Calculated properties

Within r²SCAN+rVV10, the etch step (*N)Si(OH)3 + H2O(g) → *NH + Si(OH)4(g) (H2O breaking the last Si-N back bond, with a neighbouring group of the surface as the proton's relay; once the site has reacted with 2 H2O) on a-Si3N4 (NH2 areal density = 4.3 nm⁻², NH areal density = 4.3 nm⁻²) (initial coordination shell of the reacting Si: 3 O at 1.62, 1.64 and 1.64 Å plus 1 N at 1.75 Å, scissile bond 1.75 Å, supercell area 1.16 nm²) (remark: its edge-sharing tetrahedra may be unusually reactive; one patch of a glass that a learned potential made; one site of one small amorphous model; the surface is metastable, as it has a lower form) is found to have a new N-H bond length in the product, shorter of two of 1.01 angstrom and a dFS(N-H), longer of two new bonds of 1.02 angstrom.